When TiRuNiSi2 in I-4m2 is calculated with PET-OMat-S (machine-learned potential), the lowest zone-center optical phonon frequency (negative if imaginary) is 119.2 1/cm.
We ran PBE on SnCSi in Cm and found that its lowest zone-center optical phonon frequency (negative if imaginary) is 59.03 1/cm.
When 1T-tin diselenide (sheared by +5.4% between the [1-100] and [0001] axes) is calculated with rev-vdW-DF2, the lowest zone-center optical phonon frequency (negative if imaginary) is 116.3 1/cm.
We ran PET-MAD-S 1.6 (machine-learned potential) on cubic rhenium trioxide in Pm-3m and found that its lowest zone-center optical phonon frequency (negative if imaginary) is 346.9 1/cm.
We ran optB88-vdW on SnGe3S2Se2 in Pm and found that its lowest zone-center optical phonon frequency (negative if imaginary) is 29.88 1/cm.
When zirconia in Pbcn is calculated with PBE, the lowest zone-center optical phonon frequency (negative if imaginary) is 123.7 1/cm.
We ran SevenNet-0 (machine-learned potential) on a sheet of NbSe2 (+2.4% biaxial strain in its plane) and found that its lowest zone-center optical phonon frequency (negative if imaginary) is 99.29 1/cm.
We ran PET-OMAD-S (machine-learned potential) on Mg3Pb3S5Se in P3m1 and found that its lowest zone-center optical phonon frequency (negative if imaginary) is 33.39 1/cm.
When CuPt-ordered GaAlAs2 in R3m (+0.75% uniaxial strain along [0001]) is calculated with GFN1-xTB (tight binding), the lowest zone-center optical phonon frequency (negative if imaginary) is 44.75 1/cm.
We ran PBE on Ta3Nb in Fm-3m and found that its lowest zone-center optical phonon frequency (negative if imaginary) is 120.3 1/cm.
When Ti3Cr3Al2C4 in P-3m1 is calculated with SevenNet-l3i5 (machine-learned potential), the lowest zone-center optical phonon frequency (negative if imaginary) is 53.06 1/cm.
When a 2D sheet of ZrSnS4 (+2% in-plane uniaxial strain perpendicular to the shortest lattice vector, other dimensions fixed) is calculated with MACE-MPA-0 (machine-learned potential), the lowest zone-center optical phonon frequency (negative if imaginary) is 47.71 1/cm.
When ZnAg2Sn in Fm-3m is calculated with PET-MAD-S 1.6 (machine-learned potential), the lowest zone-center optical phonon frequency (negative if imaginary) is 68.84 1/cm.
When CdHgTe2 in P3m1 is calculated with Stillinger-Weber (force field), the lowest zone-center optical phonon frequency (negative if imaginary) is 45.37 1/cm.
We ran MACE-MPA-0 (machine-learned potential) on GeSnO3 in Amm2 and found that its lowest zone-center optical phonon frequency (negative if imaginary) is -238.8 1/cm.
When YLaAl2O6 in P-3m1 is calculated with PBE, the lowest zone-center optical phonon frequency (negative if imaginary) is 98.15 1/cm.
When lithium antimonate in R-3 (with the lattice vectors of LiBiO3) is calculated with PBEsol, the lowest zone-center optical phonon frequency (negative if imaginary) is 131.7 1/cm, the relative permittivity εr (electronic contribution, averaged over directions) is 3.817, the mean long-wavelength refractive index is 1.954 and the birefringence Δn (ne − no) is -0.268.
When MnFePtNi9 in P4mm is calculated with MACE-MPA-0 (machine-learned potential), the lowest zone-center optical phonon frequency (negative if imaginary) is 89.92 1/cm.
When In2AlP3 in Imm2 is calculated with PBEsol, the lowest zone-center optical phonon frequency (negative if imaginary) is 66.95 1/cm.
We ran PBEsol on TiGeO4 in Cmmm (at 2.5 GPa) and found that its lowest zone-center optical phonon frequency (negative if imaginary) is 122.9 1/cm.
When LiCaGa in P-6m2 (on the lattice of LiCaSn) is calculated with r2SCAN, the lowest zone-center optical phonon frequency (negative if imaginary) is 47.57 1/cm.
We ran PBE on InGaAsSb in R3m and found that its lowest zone-center optical phonon frequency (negative if imaginary) is 42.05 1/cm.
When TiSn3S8 in R-3m is calculated with PET-OMat-S (machine-learned potential), the lowest zone-center optical phonon frequency (negative if imaginary) is 35.46 1/cm.
When WZ indium arsenide (-3% (0001) biaxial strain) is calculated with LDA, the lowest zone-center optical phonon frequency (negative if imaginary) is 37.36 1/cm.
We ran r2SCAN on AgIn in C2/m (+3% biaxial strain parallel to (001), zero out-of-plane strain) and found that its lowest zone-center optical phonon frequency (negative if imaginary) is 47.87 1/cm.
We ran SevenNet-0 (machine-learned potential) on Ir2NiCoAl4 in Cmmm and found that its lowest zone-center optical phonon frequency (negative if imaginary) is 76.72 1/cm.
We ran PBEsol on cubic silver oxide and found that its lowest zone-center optical phonon frequency (negative if imaginary) is 43.79 1/cm.
When rutile SnO2 in P42/mnm is calculated with MACE-MPA-0 (machine-learned potential), the lowest zone-center optical phonon frequency (negative if imaginary) is 112.3 1/cm.
We ran PBE on a 2D sheet of molybdenum diselenide (ε_biax = +3% in plane) and found that its lowest zone-center optical phonon frequency (negative if imaginary) is 157.4 1/cm.
When Ca2Cl3Br in P3m1 is calculated with PBE+D3(BJ), the lowest zone-center optical phonon frequency (negative if imaginary) is 26.72 1/cm and the relative permittivity εr (electronic contribution, averaged over directions) is 2.898.
When ZnPbS2 in P4mm is calculated with optB88-vdW, the lowest zone-center optical phonon frequency (negative if imaginary) is 49.61 1/cm.
When rutile hafnium oxide in P4_2/mnm is calculated with PBE, the lowest zone-center optical phonon frequency (negative if imaginary) is 94.09 1/cm and the relative permittivity εr (electronic contribution, averaged over directions) is 4.644. Experimentally, HfO2 (phase not stated) has an electronic permittivity of 4 (from refractive index squared).